Compound	Symmetry	System	Functional	Result	lab value
CdI2-type MnI2	-	scheme: MBD-FI, parts: layers	HSE06 without dispersion (on r2SCAN+rVV10's structures)	HSE06 exfoliation energy without dispersion correction -1.3 meV Å⁻²	-
NaWSiBP4	R3m	-	r2SCAN	calculated bandgap 0.6 eV	-
V2Cd2C(0001) surface	P-3m1	-	r2SCAN	surface energy per unit area 0.8 J/m²	-
VO2F(101) surface	P2_1/c	-	r2SCAN+U+rVV10	ionization energy 8.9 eV	-
Ti4PdZnGa10	Pmmm	(001) surface	RPBE	DFT (RPBE) adsorption energy for H* 0.35 eV	-
Cd15Zn16AlPTe31	Cm	(111) surface	r2SCAN	surface energy per unit area 0.3 J/m²	-
ZrTaN	P4/nmm	NSP calculation	r2SCAN	formation energy from the elements -1.3 eV atom⁻¹	-
Sr2PtO4	Pbca	-	r2SCAN	ρ 7.33 g cm⁻³; formation energy with respect to competing phases 12 meV/atom; cohesive energy (E_coh) 5.06 eV atom⁻¹	-
La3MgAlS7	P6_3	-	HSE06	calculated smallest direct band-gap energy Eg,dir 3.60 eV; calculated SOC-corrected band gap 3.26 eV	-
CdInGaGeN4	I-4	-	r2SCAN	modulus of elasticity in shear 77 GPa; Young's modulus E 200 GPa	-
VSbO5	P21/c	-	HSE06	calculated bandgap 2.6 eV	-
Yb4Mg2Sb2S3	P-3m1	-	r2SCAN+rVV10	volume 24 A^3/atom	-
wurtzite AlAs	-	-	r2SCAN+rVV10	modulus of elasticity in shear 43 GPa; Young's modulus E 109 GPa	AlAs (F-43m): shear modulus = 44 GPa, Young's modulus = 116 GPa
Cs3Al12O5N9(001) surface	P-42m	-	r2SCAN+rVV10	surface energy per unit area 0.1 J/m²	-
CaRh2Si2	I4/mmm	neutral point defect V_Ca	r2SCAN	vacancy-induced change in total magnetic moment 0.00 μB	-
Li2MgO2	P42/nmc	-	HSE06	calculated bandgap 5.8 eV	-
Sr20Ge11(101) surface	Amm2	-	r2SCAN	molecular CH4 adsorption energy (DFT, r2SCAN) -0.16 eV	-
TiMoC2	P63/mmc	-	r2SCAN	net magnetization 0.0 μB per atom	-
Ga11ZrO18	Cm	-	r2SCAN	net magnetization 0.0 μB per atom	-
LiInS2	Pna2_1	-	r2SCAN+rVV10	ρ 3.42 g cm⁻³; formation energy with respect to competing phases -47 meV/atom; cohesive energy (E_coh) 3.73 eV atom⁻¹	density = 3.54 g/cm³ (orthorhombic)
K2Ti2O5	C2/m	-	r2SCAN	formation energy from the elements -2.9 eV atom⁻¹	-
Ag2Te2S	C2/m	(20-1) surface	r2SCAN+rVV10	work function φ 5.1 eV	-
MgGaS2Cl	P321	-	r2SCAN+rVV10	calculated bandgap 2.1 eV	-
Ca7Cu8BeO16	Pm	-	a learned potential, on a structure that the potential relaxed and DFT didn't	volume after relaxation with a machine-learning interatomic potential instead of DFT 11.47 A^3/atom; formation energy from a machine-learning potential on its own relaxed structure without DFT relaxation -1.938 eV atom⁻¹; ML-potential decomposition energy (negative if stable, structure relaxed by the potential and not by DFT) 87 meV/atom	-